First-principles data

Task: estimate the r2SCAN result for Cd3MnTe2Se2 (space group C2, No. 5).
Answer: density 5.40 g/cm³, energy above competing phases 31 meV/atom and cohesive energy 2.68 eV/atom

Q: What does r2SCAN give for ordered ZrHg1.5Cd1.5 (space group R-3m, No. 166)?
A: The density is 10.99 g/cm³, the energy above competing phases is -12 meV/atom, the cohesive energy is 2.14 eV/atom and the states at Fermi level is 0.65 per eV per atom.

Q: What does r²SCAN+rVV10 give for Mg(ClO4)2 (space group R-3, No. 148)?
A: The density is 2.62 g/cm³, the energy above competing phases is 65 meV/atom and the cohesive energy is 3.07 eV/atom.
In the lab, Mg(ClO4)2 (P21/c) shows a density of 2.6 g/cm³ (298 K).

Task: estimate the r2SCAN result for Li4GeO3(O2) (space group P2_1, No. 4).
Answer: density 2.94 g/cm³, energy above competing phases 109 meV/atom and cohesive energy 4.27 eV/atom

Task: estimate the r2SCAN result for UIr2Be2 (space group I4/mmm, No. 139).
Answer: density 13.99 g/cm³, cohesive energy 5.91 eV/atom and states at Fermi level 0.65 per eV per atom

Task: estimate the r2SCAN result for BaSr3SiI4 (space group C2/m, No. 12).
Answer: density 3.93 g/cm³, energy above competing phases 40 meV/atom and cohesive energy 3.40 eV/atom

Q: What does r2SCAN give for wurtzite MgTe (space group P6_3mc, No. 186)?
A: The density is 3.73 g/cm³, the energy above competing phases is -526 meV/atom and the cohesive energy is 3.05 eV/atom.
In the lab, MgTe (P63mc) shows a density of 3.86 g/cm³ (hexagonal). In the lab, MgTe (phase not stated) shows a cohesive energy of 2.86 eV per atom (heats of formation).

Task: estimate the r2SCAN result for CaMo2O7 (space group P-1).
Answer: density 3.60 g/cm³, energy above competing phases 54 meV/atom and cohesive energy 5.75 eV/atom

Task: estimate the r²SCAN+U result for Li2ZnGeO4 (space group I-42m, No. 121) (spin-unpolarized).
Answer: density 4.21 g/cm³

Q: What does r²SCAN+rVV10 give for CsWBr6 (space group R-3, No. 148)?
A: The density is 5.16 g/cm³, the energy above competing phases is 12 meV/atom and the cohesive energy is 3.23 eV/atom.

Task: estimate the r2SCAN result for Cu2TiAl (space group Fm-3m).
Answer: density 6.27 g/cm³, energy above competing phases -40 meV/atom, cohesive energy 4.35 eV/atom and states at Fermi level 0.40 per eV per atom

Q: What does r2SCAN give for Ru2CoSn (space group Fm-3m, No. 225)?
A: The density is 10.66 g/cm³, the energy above competing phases is 161 meV/atom, the cohesive energy is 5.05 eV/atom and the states at Fermi level is 0.75 per eV per atom.